{"compound": "LaPt3B", "space_group": "#99", "method": "DFT-r2SCAN", "DOS at E_F [per eV per atom]": 0.11}
{"compound": "Zr2Mn3Sn", "space_group": "#194", "system": "119Sn Mössbauer parameters", "method": "DFT-r2SCAN", "Sn Mössbauer isomer shift with respect to CaSnO3 or SnO2 [mm/s]": 1.51, "quadrupole splitting (QS) at the Sn site [mm/s]": 0.34, "tin electric field gradient (V_zz) [×10²¹ V/m²]": -4.12, "electric field gradient asymmetry η at the tin nucleus": 0.25}
{"compound": "Ti2Pt2InSb", "space_group": "I-42d", "method": "DFT-HSE06", "computed band-gap energy [eV]": 1.28}
{"compound": "Ni2FeTe3", "space_group": "P21/m", "method": "r²SCAN+rVV10", "44 component of the elastic stiffness tensor in Voigt notation [GPa]": 24.6, "55 component of the elastic stiffness tensor in Voigt notation [GPa]": 18.3, "66 component of the elastic stiffness tensor in Voigt notation [GPa]": 16.4, "15 component of the elastic stiffness tensor in Voigt notation [GPa]": 5.4, "25 component of the elastic stiffness tensor in Voigt notation [GPa]": 1.9, "35 component of the elastic stiffness tensor in Voigt notation [GPa]": 14.9}
{"compound": "CsYCuCl5", "space_group": "C2/c", "method": "r²SCAN+rVV10", "effective mass of holes in the b direction [m₀]": 5.5, "effective hole mass along a direction 6° from the a axis [m₀]": 9.9, "hole eff. mass (6° from ab-plane normal) [m₀]": 32}
{"compound": "HfNbBi", "space_group": "#12", "method": "DFT-r2SCAN", "N(E_F) with SOC [per eV per atom]": 0.70}
{"compound": "CaAg2Zn10", "space_group": "#69", "method": "DFT-r2SCAN", "44 component of the elastic stiffness tensor in Voigt notation [GPa]": 55.3, "55 component of the elastic stiffness tensor in Voigt notation [GPa]": 26.7, "66 component of the elastic stiffness tensor in Voigt notation [GPa]": 33.9}
{"compound": "Hg5In2Se8", "space_group": "#119", "method": "r²SCAN+rVV10", "indium electric field gradient (V_zz) [×10²¹ V/m²]": -4.33, "electric field gradient asymmetry η at the indium nucleus": 0.12, "modulus of the indium nuclear quadrupole coupling e²Qq/h [MHz]": 80.9, "position of the highest-frequency peak in the indium NQR spectrum [MHz]": 13.5}
{"compound": "Pu4Sn3O4", "space_group": "#139", "method": "DFT-r2SCAN", "Bader partial charge averaged over Pu sites [e]": 1.86, "Bader partial charge averaged over Sn sites [e]": -0.72, "Bader partial charge averaged over O sites [e]": -1.31}
{"compound": "NaTlNpBr6", "space_group": "P-31c", "method": "r²SCAN+U", "saturation magnetization [T]": 0.10}
{"compound": "In2F3", "space_group": "#12", "method": "DFT-r2SCAN", "bulk-to-shear modulus ratio": 2.10, "longitudinal elastic wave velocity (v_l) [km s⁻¹]": 3.40, "shear wave velocity [km s⁻¹]": 1.83, "average elastic wave velocity v_m [km s⁻¹]": 2.05, "Debye temperature [K]": 233, "minimum phonon thermal conductivity [W/(m·K)]": 0.57}
{"compound": "PbHg2CdF8", "space_group": "#119", "method": "DFT-r2SCAN", "basal-plane hole effective mass [m₀]": 2.4}